Computed values

Compound	System	Theory	Remark	Segregation energy, E$_{seg}$ = E(segregated) − E(most stable site in bulk Rh) [eV]
interstitial O at the asymmetric 52.2° grain boundary (3 -4 0)/(2 -11 10) (Σ75) in fcc Rh	site ranked 84 of 164 from the most stable by a learned potential, 0.92 solute atoms per nm²	RPBE	not checked against measurements	-0.64